Computed values

crystal & symmetry & system & theory & remark & result \\
\hline
In2Cu3SnSb3 & Cm & - & r2SCAN & doubtful: the reference from which the result counts may be unsound & shortest distance from Cu to its first shell of neighbours 2.735 Å \\
monoclinic CuNbO$_{3}$ & C2/m & - & r2SCAN & - & shortest distance from Cu to its first shell of neighbours 1.799 Å; longest distance from Cu to its first shell of neighbours 1.869 Å \\
Au2CuSn4 & C2/m & +4.5% biaxial strain in the (010) plane, other dimensions held & r2SCAN & doubtful & shortest distance from Cu to its first shell of neighbours 2.777 Å \\
Ag2CuS2 & P21/c & - & PBEsol & - & shortest distance from Cu to its first shell of neighbours 2.288 Å; longest distance from Cu to its first shell of neighbours 2.345 Å \\
Cu2HgGeSe3Te & Cm & - & r2SCAN & - & shortest distance from Cu to its first shell of neighbours 2.407 Å; longest distance from Cu to its first shell of neighbours 2.556 Å \\
monoclinic CuV$_{3}$O$_{8}$ & C2/m & - & r2SCAN & doubtful & shortest distance from Cu to its first shell of neighbours 1.889 Å; longest distance from Cu to its first shell of neighbours 1.889 Å \\
monoclinic Co$_{3}$Ag$_{2}$Cu$_{2}$ & Cm & - & PBEsol & - & shortest distance from Cu to its first shell of neighbours 2.463 Å; longest distance from Cu to its first shell of neighbours 3.136 Å \\
monoclinic CuPtCo$_{2}$O$_{4}$ & P2/c & - & r2SCAN & - & shortest distance from Cu to its first shell of neighbours 1.923 Å; longest distance from Cu to its first shell of neighbours 1.923 Å \\
monoclinic Ba$_{2}$FeCu$_{3}$Ga$_{10}$ & Cm & - & r2SCAN & - & shortest distance from Cu to its first shell of neighbours 2.349 Å; longest distance from Cu to its first shell of neighbours 2.619 Å \\
monoclinic Cu$_{2}$Sn$_{2}$Te$_{3}$ & P2$_{1}$/c & - & PBEsol & - & shortest distance from Cu to its first shell of neighbours 2.619 Å; longest distance from Cu to its first shell of neighbours 3.101 Å \\
CuInI4 & C2/m & - & r2SCAN+D3(BJ) & - & shortest distance from Cu to its first shell of neighbours 2.864 Å; longest distance from Cu to its first shell of neighbours 2.881 Å \\